Computed values

Calculations on KV2S2O in P4/mmm, No. 123 ((001) in-plane biaxial strain of +1.6%) with DFT (PBEsol) yield a volume of 17.6 Å³/atom.

Calculations on ordered In0.4Ga0.6P in Imm2, No. 44 ((100) in-plane biaxial strain of +0.8%) with HSE06 hybrid DFT yield a theoretical smallest direct gap of 1.772 eV, a hole mass (harmonic mean over directions) of 0.243 m_e, an energy relative to the unstrained cell of 1.518 meV/atom and a mean in-plane stress, positive in tension of 1.346 GPa. In the lab, In0.4Ga0.6P (alloy, F-43m) shows an optical gap of 1.85 eV (approximate, 3.5-4 nm film made by ion implantation on GaP(111), optical absorption).

With SevenNet-0 (machine-learned potential), we obtain for BaAuAgGe2 in I-4m2 a formation energy of -0.45 eV/atom.

With DFT-LDA, we obtain for ordered Mn2FeGe0.5Si0.5 in P-4m2, No. 115 (remark: doubtful: it includes the strain energy of another functional's geometry) a formation energy of -0.28 eV/atom.

Calculations on Cu2AlBSe4 in I-4, No. 82 with PET-OMAD-S+D3(BJ) (machine-learned potential) yield a lowest optical phonon at the zone centre (negative if imaginary) of 61.10 cm⁻¹.

Calculations on TiNbRh6Tl4 in Cmmm with DFT (PBEsol) yield a formation energy of -0.17 eV/atom.

Calculations on MnAl6 in Cmcm (-0.75% uniaxial strain along [001]) with r²SCAN+rVV10 yield a volume of 14.8 Å³/atom.

Calculations on MnWCr10 in P-1, No. 2 with r2SCAN meta-GGA yield a formation energy of 0.30 eV/atom.

With HISS, we obtain for NiPtF6 in R-3, No. 148 a theoretical band gap of 5.26 eV.

With DFT (PBEsol), we obtain for CaZnSiGeN4 in I-4, No. 82 ((001) biaxial strain, ε∥ = +2%, ε⊥ = 0) an energy relative to the unstrained cell of 9.785 meV/atom and a mean in-plane stress, positive in tension of 6.851 GPa.

Calculations on ZnAl2SnN4 in Pm, No. 6 with r2SCAN meta-GGA yield a mean electron effective mass of 0.20 m_e.

With DFT (PBEsol), we obtain for U4Te3O4 in I4/mmm, No. 139 (+1.5% strain applied along the [001] axis) a net magnetic moment of 0.90 μB/atom.

With r²SCAN+D3(BJ), we obtain for TiVNb2S8 in P-3m1, No. 164 a volume of 18.8 Å³/atom.

With DFT (PBEsol), we obtain for ScSbS in P4/nmm, No. 129 a formation energy of -1.13 eV/atom.

Calculations on Ba4CuAgAu2O8 in I4/mmm, No. 139 (P = 7.5 GPa) with DFT (PBEsol) yield a theoretical band gap of 0.00 eV.

Calculations on Nb6C5P in P-31m, No. 162 with DFT (PBEsol) yield a density of states within about 0.4 eV of the Fermi level of 0.471 states/eV per atom.